Computed values

Task: estimate the r²SCAN+rVV10 result for the cubic MgPd (100)/SiO2 (001) (P41212) interface.
Answer: d_min (film–substrate) 2.01 angstrom

Q: What does r²SCAN+rVV10 give for the cubic Bi2Sn2O7 (110)/cubic Si (110) interface?
A: The interface separation energy is 1.53 J m-2, the d_min (film–substrate) is 1.68 angstrom and the interface dipole Δ is -0.585 eV.

Task: estimate the r²SCAN with HSE06 band edges result for the Rh2Ge/InAlP2 (110) metal-semiconductor junction (remark: this method failed a lab check: a barrier's change between two contacts on one III–V crystal; this method failed a lab check: a barrier's change between two nitrides or other such compounds on Si or Ge).
Answer: n-type barrier height 1.19 eV and p-type barrier height 1.04 eV

Q: What does r²SCAN+rVV10 with HSE06 band edges give for a cubic MgS (100)/cubic Sc4C3 (100) junction?
A: The barrier height for holes going from MgS to Sc4C3 is -2.66 eV and the barrier height for electrons going from Sc4C3 to MgS is 0.207 eV.

Q: What does r²SCAN+rVV10 with HSE06 band edges give for a cubic MgTe2 (110)/rhombohedral BaTiO3 (11-20) junction, fit 2?
A: The barrier height for holes going from MgTe2 to BaTiO3 is 2.65 eV and the barrier height for electrons going from BaTiO3 to MgTe2 is 0.725 eV.

Task: estimate the r²SCAN+rVV10 result for the orthorhombic LiC (101)/tetragonal Rb2HgO2 (101) interface, fit 2.
Answer: interface separation energy 0.651 J m-2, d_min (film–substrate) 1.90 angstrom and interface dipole Δ 1.31 eV

Q: What does r²SCAN+rVV10 with HSE06 band edges give for Ru (0001) deposited on β-YF3-type YF3 (001)?
A: The n-type barrier height is 4.21 eV.

Q: What does r²SCAN+rVV10 give for I41md TaP(101) on I41/amd YPO4(100)?
A: The d_min (film–substrate) is 2.16 angstrom and the interface dipole Δ is 0.591 eV.

Task: estimate the r²SCAN+rVV10 result for the cubic K2O (111)/cubic BeTe (110) interface.
Answer: interface separation energy 0.211 J m-2, d_min (film–substrate) 3.52 angstrom and interface dipole Δ -1.31 eV

Task: estimate the r²SCAN+rVV10 with HSE06 band edges result for a tetragonal MgF2 (110)/cubic GaSb (110) junction.
Answer: barrier height for holes going from MgF2 to GaSb -6.70 eV and barrier height for electrons going from GaSb to MgF2 2.32 eV

Task: estimate the r²SCAN+rVV10 result for the monoclinic Cu2SiS3 (010)/tetragonal HfO2 (100) interface.
Answer: interface separation energy 1.62 J m-2, d_min (film–substrate) 1.64 angstrom and interface dipole Δ 2.33 eV

Q: What does r²SCAN+rVV10 give for the cubic RuAl (110)/orthorhombic GdAlO3 (100) interface (remark: this method failed a lab check: work of separation)?
A: The interface separation energy is 1.70 J m-2.

Q: What does r²SCAN+rVV10 give for P63/mmc Na3As(0001) on I4/mmm Ba2ZrO4(001)?
A: The interface separation energy is 0.759 J m-2, the d_min (film–substrate) is 2.18 angstrom and the interface dipole Δ is 0.390 eV.

Q: What does r²SCAN+rVV10 give for the tetragonal TiAlN2 (001) [rock salt (100)]/cubic Cu (100) interface?
A: The interface separation energy is 2.48 J m-2, the d_min (film–substrate) is 2.52 angstrom and the contact potential difference (CPD) is -3.04 eV.

Q: What does r²SCAN+rVV10 give for the trigonal Ta2C (01-11)/tetragonal InGaSb2 (100) [zincblende (110)] interface?
A: The d_min (film–substrate) is 2.17 angstrom and the interface dipole Δ is 0.107 eV.

Q: What does r²SCAN+rVV10 give for the orthorhombic Ag3Sn (100)/hexagonal Ti2GaC (0001) interface?
A: The interface separation energy is 3.62 J m-2, the d_min (film–substrate) is 2.90 angstrom and the contact potential difference (CPD) is -0.317 eV.